DFT results

Compound	Space group	Case	Theory	Remark	Surface energy σ [J/m²]
MnCoPtAl(110) surface	F-43m, No. 216	4.2 Å film	GAM	doubtful: it includes the strain energy of another functional's geometry	2.0
Pd3Cu2(110) surface	P4/mmm, No. 123	7.7 Å film	optB88-vdW	doubtful: it includes the strain energy of another functional's geometry	1.8
ZnP2	Pna21	(010) surface, 10.2 Å film	BEEF-vdW	doubtful: it includes the strain energy of another functional's geometry	1.1
Ti2Co2In(101) surface	P4/mbm, No. 127	10.7 Å film	DFT (PBEsol)	-	2.0
LuAuIn(10-10) surface	P-62m, No. 189	20.0 Å film	DFT (PBEsol)	-	1.4
NiCuAl(001) surface	Cmcm, No. 63	9.5 Å film	HSE12s	doubtful: it includes the strain energy of another functional's geometry	1.9
Zr2PdGa(110) surface	P4/mmm, No. 123	4.3 Å film	DFT (PBEsol)	-	1.7
Co4Cu	R-3m	(0001) surface, 10.1 Å film	MEAM (force field)	-	2.1
ZrTiAs2	P63mc	(11-20) surface, 7.4 Å film	PET-MAD-S 1.6 (machine-learned potential)	-	1.5
Ti2Ni2CuAl5(100) surface	P4/mbm, No. 127	4.3 Å film	DFT (PBEsol)	-	2.1
Y5SiSe5(100) surface	C2/m, No. 12	12.1 Å film	SevenNet-l3i5 (machine-learned potential)	-	0.9
HCdOF	Pmn21	(010) surface, 11.0 Å film	r2SCAN+rVV10	-	0.6
K3NiO2(100) surface	P42/mnm, No. 136	6.0 Å film	DFT (PBEsol)	-	0.5
cadmium sulfide(11-20) surface	R3m, No. 160	10.3 Å film	r2SCAN+D3(BJ)-ATM	-	0.5
RbMgSb(100) surface	P4/nmm, No. 129	17.0 Å film	WC	doubtful: it includes the strain energy of another functional's geometry	0.5
Zr4Sb2AsP(11-20) surface	P-3m1, No. 164	9.6 Å film	SOGGA	doubtful: it includes the strain energy of another functional's geometry	1.8
MgSc3In2(10-10) surface	P-3m1, No. 164	8.6 Å film	HISS	doubtful: it includes the strain energy of another functional's geometry	1.3
PdHg(110) surface	P213, No. 198	11.0 Å film	MS-PBEl	doubtful: it includes the strain energy of another functional's geometry	0.7
UCuSb2(100) surface	P4/nmm, No. 129	6.4 Å film	CHGNet 0.3.0 (machine-learned potential)	-	0.5
Sc2HfIn(110) surface	P4/mmm, No. 123	4.6 Å film	DFT-LDA	doubtful: it includes the strain energy of another functional's geometry	1.4
copper(III) oxide(110) surface	Fdd2, No. 43	7.5 Å film	DFT-LDA	doubtful: it includes the strain energy of another functional's geometry	1.1
FeCo6Ga5(010) surface	Cmmm, No. 65	18.1 Å film	PET-OMat-S (machine-learned potential)	-	1.4
V2WMo2(0001) surface	R-3m, No. 166	4.4 Å film	r2SCAN meta-GGA	-	3.1
Si2CSn(100) surface	Fmm2, No. 42	12.8 Å film	r2SCAN meta-GGA	-	1.0
Fe3Co5(11-20) surface	P3m1, No. 156	3.7 Å film	r2SCAN meta-GGA	-	2.3
Y5CN4(11-20) surface	R-3m, No. 166	3.4 Å film	PET-OMat-S (machine-learned potential)	-	1.5
Ta2W(110) surface	Cmcm, No. 63	9.4 Å film	DFT (PBEsol)	-	3.4
Na5Cl4Br	C2/m	(010) surface, 4.0 Å film	PBEsol+D3(BJ)	doubtful: it includes the strain energy of another functional's geometry	0.4
Ga2AlB2P5	Cm	(010) surface, 5.3 Å film	HSE06 hybrid DFT	-	1.0
V10Co(001) surface	C2/m, No. 12	11.1 Å film	HSE06 hybrid DFT	doubtful: it includes the strain energy of another functional's geometry	3.2
Cu4ZnAl(010) surface	C2/m, No. 12	7.0 Å film	r2SCAN meta-GGA	-	1.7
CoAl3(100) surface	P42/mnm, No. 136	9.3 Å film	DFT (PBEsol)	-	2.1